Calculated properties

formula, space group, case, method, calculated VBM–CBM gap [eV]
HfTiSe2Te2, C2/m, on the lattice of HfSnSe2Te2, r2SCAN+rVV10, 0.00
lutetium copper oxide (LuCuO₃), "Pbcm, orthorhombic", strained +2.25% in shear between [010] and [001], r2SCAN-L, 0.83